Simulation summary

With RPBE on rescaled r²SCAN geometries, we obtain for a freestanding 0.75-nm-thick (110)-oriented thin film of CoSi2 (Fm-3m, no. 225) (slab of 4 atomic layers, ordered N adlayer (5 atoms/nm²) on the top surface, 300 K, transport along [1-10]) (remark: not checked against measurements) a conductance per unit width in the ballistic limit (Fermi energy shifted by -0.2 eV) of 5.20 G₀/nm, a conductance per unit width in the ballistic limit (Fermi energy shifted by -0.1 eV) of 5.59 G₀/nm, a conductance per unit width in the ballistic limit (Fermi energy shifted by +0.1 eV) of 5.92 G₀/nm and a conductance per unit width in the ballistic limit (Fermi energy shifted by +0.2 eV) of 4.94 G₀/nm. Calculations on a freestanding 0.39-nm-thick (100)-oriented thin film of Ir (Fm-3m, no. 225) (2 monolayers, 300 K, transport along [001]) with PBEsol on rescaled r²SCAN geometries (remark: not checked against measurements; the relaxation wasn't fully converged; functionals differ widely on its moments) yield a conductance per unit width in the ballistic limit (Fermi energy shifted by -0.2 eV) of 12.6 G₀/nm, a conductance per unit width in the ballistic limit (Fermi energy shifted by -0.1 eV) of 12.4 G₀/nm, a conductance per unit width in the ballistic limit (Fermi energy shifted by +0.1 eV) of 11.9 G₀/nm and a conductance per unit width in the ballistic limit (Fermi energy shifted by +0.2 eV) of 10.0 G₀/nm.